Computed values

[r2SCAN] a-HfO2 with a crystalline Mo3ZrN4 metal gate (remark: a learned potential made the glass; this method failed its lab check): effective work function = 3.686 eV
[r2SCAN] crystalline Zr3TiN4 on amorphous Al2O3 with 2 O/nm² between them (remark: a learned potential made the glass; this method failed its lab check): effective work function = 3.890 eV
[r2SCAN] a-ZrO2 with a crystalline Mo3Pt metal gate, with 4.5 O/nm² at the interface (remark: a learned potential made the glass; this method failed its lab check): effective work function = 4.545 eV
[r2SCAN] a-ZrO2 with a crystalline W3VN4 metal gate, with 2 O/nm² at the interface (remark: a learned potential made the glass; this method failed its lab check): effective work function = 4.106 eV
[r2SCAN] a-Al2O3 with a Zr3W metal gate (remark: a learned potential made the glass; this method failed a lab check: effective work function on HfO₂): effective work function = 3.526 eV
[r2SCAN] a-HfSiO4 with a Ru3W metal gate (remark: a learned potential made the glass; this method failed a lab check: effective work function on HfO₂): effective work function = 4.551 eV
[r2SCAN] Tc3Os on amorphous Al2O3 (remark: a learned potential made the glass; this method failed a lab check: effective work function on HfO₂): effective work function = 4.150 eV
[r2SCAN] crystalline Ir3Nb on amorphous ZrO2 with 4.5 O/nm² between them (remark: a learned potential made the glass; this method failed its lab check): effective work function = 4.793 eV
[r2SCAN] a-HfO2 with a largely disordered Sr3Ta metal gate (remark: a learned potential made the glass; this method failed its lab check): effective work function = 3.364 eV
[r2SCAN] a-Al2O3 with an Ir3Ta metal gate (remark: a learned potential made the glass; this method failed a lab check: effective work function on HfO₂): effective work function = 4.757 eV
[r2SCAN] a-Al2O3 with a crystalline BeCr metal gate, with 2 O/nm² at the interface (remark: a learned potential made the glass; this method failed its lab check): effective work function = 4.209 eV
[r2SCAN] a-HfO2 with a largely disordered Al3Pt metal gate (remark: a learned potential made the glass; this method failed its lab check): effective work function = 3.474 eV
[r2SCAN] a-Al2O3 with a crystalline Zr3WC4 metal gate (remark: a learned potential made the glass; this method failed its lab check): effective work function = 3.789 eV
[r2SCAN] a-ZrO2 with a crystalline TiAlC2 metal gate (remark: a learned potential made the glass; this method failed its lab check): effective work function = 3.788 eV
[r2SCAN] a-Al2O3 with a largely disordered PbTa metal gate, with 4.5 O/nm² at the interface (remark: a learned potential made the glass; this method failed its lab check): effective work function = 4.270 eV
[r2SCAN] a-Al2O3 with a largely disordered LuPt metal gate, with 4.5 O/nm² at the interface (remark: a learned potential made the glass; this method failed its lab check): effective work function = 3.803 eV
[r2SCAN] a-ZrO2 with a crystalline W3TiN4 metal gate, with 7 O/nm² at the interface (remark: a learned potential made the glass; this method failed its lab check): effective work function = 4.926 eV
[r2SCAN] a-Al2O3 with a Ru3Cr metal gate (remark: a learned potential made the glass; this method failed a lab check: effective work function on HfO₂): effective work function = 4.410 eV
[r2SCAN] a-ZrO2 with a largely disordered Zn3Pt metal gate, with 2 O/nm² at the interface (remark: a learned potential made the glass; this method failed its lab check): effective work function = 4.381 eV
[r2SCAN] a-HfO2 with a crystalline MoZrN2 metal gate (remark: a learned potential made the glass; this method failed its lab check): effective work function = 3.592 eV
[r2SCAN] a-Al2O3 with a Zr3Co metal gate (remark: a learned potential made the glass; this method failed a lab check: effective work function on HfO₂): effective work function = 3.654 eV
[r2SCAN] a-Al2O3 with a crystalline Re3Ta metal gate, with 4.5 O/nm² at the interface (remark: a learned potential made the glass; this method failed its lab check): effective work function = 4.863 eV
[r2SCAN] a-ZrO2 with an Ir3Ca metal gate (remark: a learned potential made the glass; this method failed a lab check: effective work function on HfO₂): effective work function = 3.841 eV
[r2SCAN] largely disordered Sc3Nb on amorphous ZrO2 with 7 O/nm² between them (remark: a learned potential made the glass; this method failed its lab check): effective work function = 3.354 eV